isolated slab with 6 metal-atom layers built from bulk ferroelectric Pca21 Hf0.5Zr0.5O2 in the (001) orientation, polar axis c, Hf and Zr in alternate planes, 1×2 cell, with 1 × (F⁻ added on the positive face and O replaced by F on the negative face) per 53 Å² cell
functional: r2SCAN+rVV10
remark: not checked against measurements; the k-mesh can miss a band edge
electron affinity from the bulk CBM at the negative polar surface: 3.25 eV

a free-standing (011) film of 8 cation layers cut from polar orthorhombic (Pca21) HfO2, polar axis c, with 3 × (O replaced by NH) on each face per 37 Å² cell
functional: r2SCAN+rVV10
remark: not checked against measurements; it may have no barrier to the lower form; sensitive to the arrangement of H; only metastable; the k-mesh can miss a band edge
bulk-referenced electron affinity (positive polarization face): -0.08 eV
electron affinity from the bulk CBM at the negative polar surface: 0.77 eV

isolated slab with 8 metal-atom layers built from bulk ferroelectric Pca21 ZrO2 in the (001) orientation, polar axis c, 1×2 cell, with 1 × (O²⁻ added on the positive face and O²⁻ taken off on the negative face) per 53 Å² cell
functional: one-shot HSE06 on r2SCAN+rVV10 orbitals and geometries
remark: not checked against measurements; the k-mesh can miss a band edge
Eea (positively polarised face): 3.11 eV
calculated bandgap energy (counting any surface states): 5.03 eV